Calculated properties

ωB97M-V//ωB97X-D3(BJ) run on gas-phase dissociative ionization e⁻ + GeHMeCl2 → GeHCl2 + CH3⁺ + 2 e⁻ (remark: not checked against measurements) finished: thermochemical threshold Eth(0 K) = 13.10 eV
rev-vdW-DF2 run on CH3C(CH3)OH adsorbed on Mo(110) (remark: this method missed its lab check) finished: E_form (ref. CH4(g), H2O(g), H2(g)) = 1.61 eV
PBE0-D3(BJ)//ωB97X-D3(BJ) run on the gas-phase ion-pair formation e⁻ + BH(OEt) → BH⁻ + OEt⁺ (rearranged) + e⁻ (remark: not checked against measurements) finished: thermochemical threshold Eth(0 K) = 11.27 eV
rev-vdW-DF2 run on cyclo-C(CC)CCCHCHCH adsorbed on Ru(10-15) finished: nearest surface Ru distance from adsorbate C = 2.01 Å, longest C-C bond length in the adsorbate = 1.47 Å
G0W0 from r2SCAN + r2SCAN relaxation energies run on ordered PbZr0.5Ti0.5O3 (R3m), N substituting for O (N(O)), Wyckoff site 9b, coordinated by 1 Zr, 1 Ti and 1 Pb at an average distance of 2.19 Å (remark: an unsure finite-size correction; the host's gap is unsure; not converged with the cell's size; not checked against measurements) finished: (5+/4+) defect level above the top of the valence band = 1.10 eV
DD-PBE0 on HSE06 geometries run on m-hafnium oxide, N–N defect pair (N(i)–N(i)), charge -1, spin 1/2, about Ci symmetry, nucleus: O with 4 Hf at 2.13 to 2.24 Å, 3.97 Å from the atom with the most spin, mean of 2 alike finished: a_iso(¹⁷O) = -2.92 MHz, electron–nuclear dipolar coupling constant T for ¹⁷O (A∥ = A_iso + 2T) = -1.14 MHz, ¹⁷O quadrupole coupling constant = 0.57 MHz, Voronoi spin population of the atom = 0.007 electrons
r2SCAN run on In-Ga-Zn oxide (amorphous, 1:3:2 metal atomic ratio), Zn atom (bonded to 4 O; 2.79 Å from the defect) at interstitial H (charge -1; as H on metal; nearest metals Ga at 1.6 Å, Ga at 2.5 Å, Zn at 2.8 Å, Zn at 2.9 Å and Zn at 3.4 Å) (remark: such values missed their lab check; a learned potential made the glass; usually not the lowest form at this charge; includes a lasting rearrangement of the glass) finished: C_Q (e²qQ/h) of ⁶⁷Zn = -13.4 MHz, quadrupolar asymmetry parameter ηQ = 0.82
PBEsol ΔSCF on HSE06 geometries run on HfO2/SiO2 bilayer on (001)-oriented Si0.5Ge0.5 epitaxially strained to the Si lattice, Si atom (bonded to 2 Si at 2.36 to 2.37 Å and 2 Ge at 2.40 Å; 7.4 Å into the Si0.5Ge0.5 from the Si0.5Ge0.5/SiO2 interface at the channel's lower face) in a stack (remark: atoms' shifts narrowly missed their lab check; one small model of the interface; the alloy is an ordered stand-in; the frozen core made Si's shifts 12% too large in test molecules) finished: silicon 2p binding energy minus its average over the interior of the Si0.5Ge0.5 = 0.07 eV, initial-state Si 2p binding-energy shift with respect to the average line position in the Si0.5Ge0.5 interior = 0.05 eV, screening contribution to the Si 2p binding energy shift relative to the average in the Si0.5Ge0.5 interior = 0.02 eV